Simulation summary

BeZnI3Br in P1
functional: DFT (LDA)
remark: doubtful: it includes the strain energy of another functional's geometry
ΔH_mix relative to BeZnI4 (I222) and BeZnBr4 (I222): 6.178 meV/atom